Computed values

NbW3S3Se5 (P3m1), at 1 GPa by rMGGAC -> density of states within about 0.4 eV of the Fermi level 0.207 states/eV per atom
HgNaSe (C2/m), +1% axial strain in the [001] direction by B3PW91 -> computed smallest direct gap 2.328 eV
MgNiAs (F4̄3m) by r²SCAN -> bulk modulus 104 GPa
MgZn3Se4 (P-43m) by PBEsol -> hole mass (harmonic mean over directions) 0.275 m_e, shear modulus (Hill average) 23.85 GPa, Young's modulus (Hill average) 63.25 GPa, elastic constant C11 80.25 GPa, elastic constant C12 50.68 GPa